First-principles data

sodium peroxide [Immm], (010) facet, 19.4-Å-thick slab; r2SCAN; surface energy γ: 0.58 J/m²